Simulation summary

PBE gives rhombohedral In2AlGaO6 [R3, rhombohedral] (-1% biaxial strain in the (0001) plane) (remark: doubtful) a harmonic average of the effective mass of holes over crystal directions of 1.624 mₑ.
r2SCAN predicts that tetragonal NaGaTe2 [I-42d, tetragonal] has a harmonic average of the effective mass of holes over crystal directions of 0.425 mₑ.
PBEsol gives cubic BaSrMgTeO6 [F-43m, cubic] (remark: doubtful) a harmonic average of the effective mass of holes over crystal directions of 1.121 mₑ.
r2SCAN predicts that monoclinic SnSi3O8 [C2, monoclinic] (remark: doubtful) has a harmonic average of the effective mass of holes over crystal directions of 4.275 mₑ.